CuMoTi$_2$ in Fm$\bar{3}$m by DFT-PBEsol → lowest q = 0 optical phonon frequency ν$_{opt}$ (minus sign if imaginary) 185.2 cm-1
trinickel boride in I$\bar{4}$ by SevenNet-0 (machine-learned potential) → lowest q = 0 optical phonon frequency ν$_{opt}$ (minus sign if imaginary) 74.19 cm-1
Al$_4$Ir$_5$Mo in P4/mmm by DFT-PBEsol → lowest q = 0 optical phonon frequency ν$_{opt}$ (minus sign if imaginary) 63.63 cm-1
SnY$_4$Zn$_3$ in R$\bar{3}$m by PET-OMAD-S (machine-learned potential) → lowest q = 0 optical phonon frequency ν$_{opt}$ (minus sign if imaginary) 73.73 cm-1
PbSeTeZn in P3m1 by rVV10 → lowest q = 0 optical phonon frequency ν$_{opt}$ (minus sign if imaginary) 15.99 cm-1
Y2Sc5N7 in C2/m by PET-MAD-S 1.6 (machine-learned potential) → lowest q = 0 optical phonon frequency ν$_{opt}$ (minus sign if imaginary) 167.4 cm-1
Ba$_3$Ga$_2$ in C2/c by PET-OMat-S (machine-learned potential) → lowest q = 0 optical phonon frequency ν$_{opt}$ (minus sign if imaginary) 35.92 cm-1
Zr4NiCu in P4/mcc by EAM (force field) → lowest q = 0 optical phonon frequency ν$_{opt}$ (minus sign if imaginary) 92.96 cm-1
OSc$_2$Sn$_2$Ti$_2$ in I4/mmm by MACE-MPA-0 (machine-learned potential) → lowest q = 0 optical phonon frequency ν$_{opt}$ (minus sign if imaginary) 87.07 cm-1
Ni$_4$Pt$_3$ in R$\bar{3}$m by MEAM (force field) → lowest q = 0 optical phonon frequency ν$_{opt}$ (minus sign if imaginary) 43.27 cm-1
AlAuTi in P$\bar{6}$m2 by PET-OMat-S (machine-learned potential) → lowest q = 0 optical phonon frequency ν$_{opt}$ (minus sign if imaginary) 95.17 cm-1
MgSbZr in I4/mmm by DFT-PBEsol → lowest q = 0 optical phonon frequency ν$_{opt}$ (minus sign if imaginary) 86.34 cm-1
BrCs$_2$N$_3$ in P4/mbm by MACE-MPA-0 (machine-learned potential) → lowest q = 0 optical phonon frequency ν$_{opt}$ (minus sign if imaginary) -35.94 cm-1
Cr2CoGe in F-43m by DFT (r2SCAN) (remark: doubtful) → lowest q = 0 optical phonon frequency ν$_{opt}$ (minus sign if imaginary) 146.1 cm-1
CaGaGeRh$_2$ in I4mm by DFT-PBEsol → lowest q = 0 optical phonon frequency ν$_{opt}$ (minus sign if imaginary) 128.1 cm-1
TiV2WN2 in Imm2 by PET-OMAD-S (machine-learned potential) → lowest q = 0 optical phonon frequency ν$_{opt}$ (minus sign if imaginary) -53.29 cm-1